Within optB86b-vdW on r²SCAN geometries, Re migration by the vacancy mechanism in RuSi (Pm-3m) (on Ru's site, paired with a vacancy of Ru) (remark: not checked against measurements) is found to have a solute-vacancy binding energy (positive if they attract) of -0.12 eV. Within RPBE on r²SCAN geometries, Ir diffusing by the vacancy mechanism in tantalum nitride (Ta2N) (P-31m) (substituting for Ta, as a complex with a vacant Ta site) (remark: not checked against measurements) is found to have a solute-vacancy binding energy (positive if they attract) of 0.30 eV. Ta migration by the vacancy mechanism in Nb2N (P-31m) (on Nb's site, paired with a vacancy of Nb) was studied in RPBE on r²SCAN geometries (remark: not checked against measurements), where its solute-vacancy binding energy (positive if they attract) equals 0.03 eV. Cd diffusing by the vacancy mechanism in hafnium carbide (HfC) (Fm-3m) (substituting for Hf, as a complex with a vacant Hf site) was studied in DFT-r2SCAN (remark: not checked against measurements; a lower resting form isn't counted), where its solute-vacancy binding energy (positive if they attract) equals 2.40 eV. Within DFT-r2SCAN, Sn diffusing by the vacancy mechanism in niobium nitride (NbN) (P-6m2) (substituting for Nb, as a complex with a vacant Nb site) (remark: not checked against measurements) is found to have a solute-vacancy binding energy (positive if they attract) of 0.35 eV. Pd migration by the vacancy mechanism in RhSi (Pnma) (on Rh's site, paired with a vacancy of Rh, axes b < a < c) was studied in optB86b-vdW on r²SCAN geometries (remark: not checked against measurements), where its solute-vacancy binding energy (positive if they attract) equals 0.15 eV. Cd migration by the vacancy mechanism in Ni3Si (Pm-3m) (on Ni's site, paired with a vacancy of Ni) was studied in PBEsol on r²SCAN geometries (remark: not checked against measurements), where its solute-vacancy binding energy (positive if they attract) equals 0.46 eV. Pt diffusing by the vacancy mechanism in zirconium silicide (ZrSi2) (Cmcm) (substitutional on the Zr site, bound to V_Zr, lattice parameters c < a < b) was studied in optB86b-vdW on r²SCAN geometries (remark: not checked against measurements; the host rearranges differently round the pair and the lone vacancy), where its solute-vacancy binding energy (positive if they attract) equals -0.04 eV.